Calculated properties

SevenNet-0+D3(BJ) (machine-learned potential) run on orthorhombic KNaO (Cmmm) finished: energy of mixing from K2O and Na2O in the P42/mnm structure = 14.85 meV/atom